Computed values

* ordered GeS1.5Te0.5, nanosheet: HSE06 (remark: doubtful: it includes the strain energy of another functional's geometry) ΔE_f -0.09 eV per atom
* RuIr2Si2 (space group P-3m1), (10-11) surface, 11.4 Å film: r²SCAN nearest-neighbor distance averaged over all atoms 2.371 Å, film thickness (nucleus to nucleus) 10.77 Å, shortest interatomic distance 2.287 Å
* Sc2CoSi2(100) (space group P4/mbm, No. 127), 12.2 Å thick layer: r2SCAN-L work function φ 3.45 eV
* NaLiTa2S4(11-20) (space group P-3m1, No. 164), 8.3 Å thick layer: GGA-PBEsol electron affinity χ 3.65 eV
* HfZrTaSe6 (space group P3m1, No. 156), Te_Se defect (site 2 of 6), 1 out of 24: HSE12 N(E) within ~0.4 eV of E_F 0.207 states/eV per atom
* RbAuBr4(001) (space group P2_1/c, No. 14), 13.1 Å thick layer: r²SCAN electron affinity χ 5.36 eV
* Ba2Ag (space group P31m, No. 157), Zn_Ag defect (site 1 of 2), 1 out of 9: r2SCAN+SOC (remark: doubtful: it includes the strain energy of another functional's geometry) substitutional energy 0.14 eV
* BiRhBr6 (space group C2), sheet, 1 layer: rVV10 cleaving energy 0.25 J m-2
* Pd2Al (space group Pnma, No. 62), Au_Al defect, 1 out of 8: AM05 (remark: doubtful: it includes the strain energy of another functional's geometry) substitutional energy 2.34 eV
* IrN2 (space group P2_1/c, No. 14): r²SCAN ΔE_f 0.29 eV per atom
* YScAu2Ga2 (space group P-3m1): SevenNet-0 (machine-learned potential) lowest zone-center optical phonon frequency (negative if imaginary) 18.98 cm⁻¹
* CdHgZn2Se4 (space group P1, No. 1), neutral v_Se defect (next to 1 Hg and 3 Zn), supercell of 32 atoms: r²SCAN average outward displacement of the defect's nearest neighbors -0.075 Å, largest displacement of a host atom 1.867 Å